First-principles data

Q: What does HSE06 on r2SCAN geometries give for an O atom (bonded to 2 In and 2 Zn; 2.36 Å from the defect) at an O vacancy with one H 2.7 Å away (charge -1; as H on metal; the missing O was bonded to 4 In; the metals nearest to the vacant site are In at 1.9 Å, In at 2.3 Å, In at 2.6 Å, In at 2.7 Å and In at 2.8 Å) in amorphous In-Ga-Zn-O (In:Ga:Zn = 3:1:1) (remark: such values missed their lab check; a learned potential made the glass; it may ionize in a larger cell; metals trap two of the electrons, and in HSE06 such forms are almost never as stable as charge +1; the sign means little, as η is near 1)?
A: The C_Q(¹⁷O) is 2.12 MHz.

Q: What does r2SCAN+rVV10 give for polar Pca2₁ HfO<sub>2</sub> with cation-site fractions of 6.25% Y and 6.25% Nb ((001) layer under equibiaxial strain of 0%, one Hf<sub>28</sub>Y<sub>2</sub>Nb<sub>2</sub>O<sub>64</sub> special quasi-random cell, domain-wall-free polarization reversal through the tetragonal phase) (remark: not checked against measurements)?
A: The ferroelectric switching barrier is 67.4 meV per formula unit, the energy of the switched state relative to the initial state, with the dopant sites unchanged is -3.2 meV per formula unit and the spontaneous polarisation along c, taken as half the switched charge is 53.6 μC cm⁻².

Q: What does HSE give for a Mg-for-Hf substitution paired with a Sn-for-Hf substitution (MgHf–SnHf) in monoclinic hafnium oxide (charge -1, spin 1/2, about C1 symmetry, nucleus: O with 1 Hf at 2.17 Å, 1 Mg at 2.17 Å and 1 Sn at 2.21 Å, with the most spin) (remark: this charge is never the stable one)?
A: The principal component of A(¹⁷O) with the smallest absolute value is 82.3 MHz, the intermediate-magnitude principal value of the ¹⁷O hyperfine tensor is 84.9 MHz, the principal component of A(¹⁷O) with the largest absolute value is -300 MHz and the core correction A<sub>1c</sub> to the ¹⁷O Fermi-contact hyperfine coupling is 109 MHz.

Task: estimate the PBEsol on r2SCAN geometries result for the recoil ejection of Al from the surface of initially bare Al(110), then modified (added O: 1.1 per nm²) (kick along the outward normal to the Al atom, which has 6 Al-Al and 1 Al-O bonds to the surface and lies 0.43 Å below the highest atom, 0.90 nm² cell at 0 K) (remark: the same calculation in r2SCAN missed its lab check on differences between elements' cohesive energies).
Answer: ΔE for removal of neutral Al to infinity (all atoms frozen) 4.81 eV

Q: What does PW6B95-D3(BJ)//ωB97X-D3(BJ) give for the reaction of SiH<sub>3</sub>F with H<sub>2</sub> to form SiH<sub>4</sub> and HF in the gas phase (remark: the same calculation in ωB97M-V missed its lab check on activation energies)?
A: The activation enthalpy at 298 K relative to the separated reactants on the singlet surface is 239.2 kJ mol⁻¹.

Q: What does HISS give for a Si dangling bond (back-bonded to one Ge, one O and one Si) with added Cl near the interface between HfO<sub>2</sub>/SiO<sub>2</sub> and Si<sub>0.5</sub>Ge<sub>0.5</sub>(001) strained to the Si lattice (0.4 Å into Si<sub>0.5</sub>Ge<sub>0.5</sub> from interface 4, the lower-side (001) Si<sub>0.5</sub>Ge<sub>0.5</sub>–SiO<sub>2</sub> interface) (remark: one site in one model; the site was built around H, so may be tight; a lower structure may be missing; not checked against measurements)?
A: The reaction energy ΔE of passivation by atom exchange with Cl<sub>2</sub> molecules, for a Fermi level in the middle of the Si<sub>0.5</sub>Ge<sub>0.5</sub> band gap (ΔE < 0 if exothermic) is -3.20 eV and the reaction energy for defect + HCl → passivated defect + 1/2 H<sub>2</sub> (negative if exothermic), Fermi level at midgap of Si<sub>0.5</sub>Ge<sub>0.5</sub> is -2.18 eV.

Task: estimate the optB88-vdW//rev-vdW-DF2 result for the reaction Rh(MeCp)* → Rh(cyclo[C(CH2)CHCHCHCH])* + H* on Rh(100) (remark: the same calculation in rev-vdW-DF2 missed its lab check; a ligand is bound by another atom than usual; an adsorbate's ring lies on the surface, and has nearly left its metal; the barrier may be too low, as DFT didn't follow the whole path).
Answer: E<sub>TS</sub> − E<sub>IS</sub>, with the adsorbed reactant as initial state 0.55 eV

Task: estimate the HSE06 + one-dimensional multiphonon theory result for Pt on a lattice site paired with Sb on a lattice site (PtSi–SbSi) in diamond cubic silicon (No. 227) (M<sub>tot</sub> = 1 μ_B at q = 0, M<sub>tot</sub> = 0 μ_B at q = -1) (remark: the spin is unsure; such values missed their lab check badly, and real capture can be far faster).
Answer: electron capture cross-section σ<sub>n</sub> at room temperature via direct multiphonon emission, defect charge q = 0 before capture 3.6e-15 cm², electron capture cross-section σ<sub>n</sub> at 150 K via direct multiphonon emission, defect charge q = 0 before capture 2.8e-15 cm², electron capture cross-section σ<sub>n</sub> at 450 K via direct multiphonon emission, defect charge q = 0 before capture 4.2e-15 cm², electron trapping coefficient at room temperature via direct multiphonon emission, trap charge state 0 prior to capture 7.5e-08 cm³/s and activation energy of the electron capture cross-section near 300 K, charge state 0 0.01 eV

Q: What does PBEsol ΔSCF on HSE06 geometries give for a Si atom (bonded to 4 C at 1.84 to 1.88 Å; bonded to the added C; 5.8 Å into the 4H-SiC from the interface at the Si face (0001) of 4H-SiC) at interstitial C (charge +1; spin moment 1 μB; 6.8 Å into the 4H-SiC from the interface at the Si face (0001) of 4H-SiC) in a stack of SiO2 on the polar faces of 4H-SiC (remark: atoms' shifts narrowly missed their lab check; one small model of the interface; the frozen core made Si's shifts 12% too large in test molecules)?
A: The initial-state (IS) core-level shift ΔE<sub>IS</sub> of Si 2p, with the mean binding energy inside defect-free 4H-SiC taken as zero is 0.51 eV and the Si 2p CLS, final-state part (ref. mean line inside defect-free 4H-SiC) is -0.09 eV.

Task: estimate the r2SCAN+rVV10 result for tantalum cluster containing 5 atoms, supported on platinum(111) (most stable 3D or vertical isomer) (remark: the program warned about an electronic state).
Answer: shortest Ta-Ta distance in the cluster 2.68 Å, shortest interatomic distance to Pt in the surface 2.48 Å, cluster charge by Bader (QTAIM) partitioning 4.13 e, total Hirshfeld spin moment of the cluster 0.2 Bohr magnetons and cluster/support interaction energy with the isolated cluster kept at its adsorbed geometry (positive for attraction) 20.74 eV

Q: What does RPBE on r2SCAN geometries give for Mn impurity in dinickel silicide (No. 62) (chemical potentials bounded by the elemental phases or spontaneous vacancy formation, competing compounds not considered) (remark: not checked against measurements)?
A: The Ni-rich equilibrium activation enthalpy of interstitial diffusion, with its most stable site as the zero of energy is 4.22 eV and the Si-rich equilibrium activation enthalpy of interstitial diffusion, with its most stable site as the zero of energy is 4.11 eV.

Q: What does G0W0@ωB97X-D3(BJ)//ωB97X-D3(BJ) give for gaseous TiOCl2 (name: dichlorooxotitanium) (remark: not checked against measurements)?
A: The ionisation energy of occupied level 1, counted from the highest, degenerate levels grouped is 11.9 eV, the ionisation energy of occupied level 2, counted from the highest, degenerate levels grouped is 12.3 eV, the ionisation energy of occupied level 3, counted from the highest, degenerate levels grouped is 12.4 eV, the ionisation energy of occupied level 4, counted from the highest, degenerate levels grouped is 12.6 eV, the ionisation energy of occupied level 5, counted from the highest, degenerate levels grouped is 12.7 eV and the ionisation energy of occupied level 6, counted from the highest, degenerate levels grouped is 13.6 eV.

Task: estimate the r2SCAN+rVV10 result for the band of the scissor of CH2 bonded to C and Ru (mixed with the C-C stretch of CH2 bonded to C and Ru; 2 modes per cell) at the reacting site after the step Ru(dmbd)(CO)3 → Ru(dmbd)(CO)2* + CO* (dmbd = 2,3-dimethylbutadiene) on bare tungsten (110) substrate (cell covering 1.1 square nanometres) (remark: such values missed their lab check in r2SCAN+rVV10; the product may have lower forms).
Answer: intensity-weighted band centre (harmonic) 1507 cm^-1

Task: estimate the r2SCAN+rVV10 result for the band of the Ir-H stretch of IrH bonded to 9 Ir (one mode per cell) at the reacting site before the step C5H5* + H* → CpH (earlier: CpH dissociates at a bond to H) on bare iridium (111) substrate (cell covering 1.0 square nanometres) (remark: such values missed their lab check in r2SCAN+rVV10).
Answer: harmonic vibrational frequency 2180 cm^-1, anharmonic wavenumber ν̃_anh (Morse approximation) 2094 cm^-1 and harmonic wavenumber after deuteration (H → D) 1546 cm^-1

Q: What does PBEsol ΔSCF on r2SCAN+rVV10 geometries give for a Ti atom (in Cl3Ti; bonded to 3 Cl, and to S of the surface) of the adsorbed product of the step S-H* + TiCl4 → S-TiCl3* + HCl on zinc-blende ZnS(110) with a monolayer of H<sub>2</sub>S (one per top-layer Zn) that is one-third dissociated to SH and H (areal coverage of 0.82 per square nanometer) (remark: not checked against measurements; the surface is metastable, as it has a lower form; the product may have lower forms; less sure, as electrons probably drifted into a level that the hole pulls down; less sure for a transition metal in a compound)?
A: The ΔBE(Ti 2p3/2) vs. gas-phase TiCl<sub>4</sub> (reference Ti bonded to 4 Cl) is -3.22 eV.

Q: What does ωB97M-V//ωB97X-D3(BJ) give for the reaction of SiHClI<sub>2</sub> with HI to form SiHI<sub>3</sub> and HCl in the gas phase (remark: this method missed its lab check on activation energies)?
A: The activation enthalpy at 298 K relative to the separated reactants on the singlet surface is 168.1 kJ mol⁻¹.